Computed values

orthorhombic Ba2Mg5Ag5 (Pmmm, #47) by r2SCAN → C44 18.0 GPa, C55 26.0 GPa, C66 22.4 GPa
orthorhombic Sc6Ir5Ge (Immm, #71) by r2SCAN → Sc–Ir nearest-neighbor distance 2.76 angstrom, Sc–Ge nearest-neighbor distance 2.82 angstrom